Simulation summary

When N adatom overlayer on Al-terminated CuAl₂(001) (θ phase) (1.46 nm² cell) is calculated with rev-vdW-DF2 (remark: not checked against measurements; the surface itself rearranges), the mean reaction energy per adsorbate for forming the adlayer from N₂(g), at 10.9 nm⁻² is -1.78 eV and the mean reaction energy per adsorbate for forming the adlayer from N₂(g), at 13.7 nm⁻² is -1.53 eV.
When a pseudomorphic platinum film two atomic layers thick on (111)-oriented iridium is calculated with RPBE (remark: the added element's arrangement is assumed), the electron work function is 5.56 eV.
We ran HSE06 on F on O's site in amorphous In-Ga-Zn oxide (In:Ga:Zn = 1:1:4) (Fermi level at the conduction band minimum, against ½F2 and ½O2) (remark: a learned potential made the glass; not checked against measurements; some of its traps are shallow in r2SCAN, and may ionise in a larger cell) and found that its standard deviation of the formation energy over sites, charge state -1 is 0.44 eV.
When the gas-phase dissociative ionization e⁻ + AlMe(NHtBu) → AlMe⁺ + NHtBu + 2 e⁻ is calculated with PBE0-D3(BJ)//ωB97X-D3(BJ) (remark: not checked against measurements), the thermochemical threshold at 0 K is 10.39 eV.
We ran unimolecular rate theory on ωB97M(2)//PBE0-D3(BJ) on gaseous CH3CH2CH3 (10 Pa in 100 Pa of N2) (remark: the same calculation in ωB97M-V missed its lab check on main-group rates) and found that its log10 of the upper limit to the total single-step unimolecular decomposition rate in s⁻¹ at 100 °C is -33.3, its log10 of the upper limit to the total single-step unimolecular decomposition rate in s⁻¹ at 200 °C is -22.1, its log10 of the upper limit to the total single-step unimolecular decomposition rate in s⁻¹ at 300 °C is -14.9, its log10 of the upper limit to the total single-step unimolecular decomposition rate in s⁻¹ at 400 °C is -9.8 and its T(k_tot,upper = 0.01 s⁻¹) for one-step unimolecular decomposition is 675 °C.
We ran r²SCAN on r²SCAN+rVV10 geometries on one triplet O2 molecule in Si₃₀C₁₀O₅₅H₃₀ model of organosilicate glass (SiCOH) with a methyl-to-silicon ratio of 1:3 (at one cell's bottleneck, in a ring of 8 Si and 8 O atoms, centred 1.38 Å from the nearest atom of the undisturbed glass, closest contact O to H 2.36 Å) (remark: not checked against measurements; the glass is a bond-switching model; the search can miss sites where the gas takes an electron or reacts) and found that its activation energy for permeation, from the gas phase to the top of the easiest path through the glass is 0.64 eV and its energy barrier for diffusion along the easiest path through the glass (highest point minus lowest-energy site) is 0.72 eV.
We ran PBEsol (partly with r²SCAN force constants) + T-matrix and Boltzmann transport on substitutional aluminum in elemental silicon (Si) (charge -1, no free-carrier scattering, 1e20 defects/cm³, 300 K, relaxation-time approximation) (remark: the same calculation in r2SCAN missed its lab check on dopants that give free carriers) and found that its vibrational frequency below which modes carry 50% of the phonon heat flux is 1.9 THz and its Λ_ph at 50% cumulative κ_ph is 880 nm.
When an O atom (bonded to 2 Si at 1.62 Å with an angle of 147°; 3.4 Å from the defect's centre; 2.5 Å into the amorphous SiO2 from the Si/SiO2 interface at the channel's upper face) at a Si dangling bond (backed by two Si and one O) with added CH3 (charge 0; 0.2 Å into the amorphous SiO2 from the Si/SiO2 interface at the channel's upper face) in a stack of HfO2/SiO2 on Si(001) is calculated with r²SCAN ΔSCF on HSE06 geometries (remark: atoms' shifts narrowly missed their lab check; one small model of the interface), the XPS binding-energy shift of O 1s from the same atom's defect-free value is 0.00 eV.
When a Ga atom (neighbours O at 1.85, 1.85 and 1.86 Å; nearest metal Zn at 3.05 Å; 1.82 Å from the defect) with the most spin in its sphere at an O vacancy (charge +1; the missing O was bonded to 1 In, 2 Ga and 1 Zn; nearest metals Ga at 1.8 Å, Zn at 2.3 Å, Ga at 2.4 Å, In at 2.5 Å and Ga at 3.6 Å) in amorphous In-Ga-Zn oxide (In:Ga:Zn = 1:2:1) is calculated with LAK on r²SCAN geometries (remark: a learned potential made the glass; this form is never the stable one in HSE06), the s contribution to the local spin moment in the PAW sphere is 0.109 electrons, the l = 1 projected spin population in the atom's PAW augmentation sphere is 0.107 electrons and the d contribution to the atomic spin moment inside the PAW sphere is 0.005 electrons.
When MoOF4 adsorbed on a full inhibitor layer of bis(dimethylamino)dimethylsilane (bound by SiMe2(NMe2)2 + H* → SiC4H12N* + C2H7N; 2.1 per nm²) on amorphous SiO₂ with 4.1×10¹⁴ OH/cm² (1.45 nm² cell) is calculated with transition-state theory on rev-vdW-DF2//r²SCAN+rVV10 (remark: not checked against measurements; one patch of a glass that a learned potential made; the slab has a lower form; with estimated vibrations), the k_B T² d ln k_des/dT for molecular desorption at 400 °C is 0.90 eV, the common logarithm of k_des in s⁻¹ for the molecularly adsorbed species leaving intact at 250 °C is 9.4, the common logarithm of k_des in s⁻¹ for the molecularly adsorbed species leaving intact at 400 °C is 11.4 and the common logarithm of k_des in s⁻¹ for the molecularly adsorbed species leaving intact at 550 °C is 12.6.
We ran r²SCAN-D4//ωB97X-D3(BJ) on the In(OH)₂ + Cl⁺ + 2e⁻ channel in the electron ionization of gas-phase InCl(OH)₂ (remark: not checked against measurements) and found that its thermochemical threshold at 0 K is 16.70 eV.
When interstitial O at the prismatic ⟨a⟩ edge dislocation in Ru (space group P63/mmc) (Burgers vector 1/3⟨11-20⟩, line along [0001], glide plane (1-100), one defect per 8.5 Å of line) is calculated with PBEsol (remark: the same calculation in r2SCAN missed its lab check in other metals), the dislocation binding energy E_b (E_b > 0 means attraction) is 2.49 eV.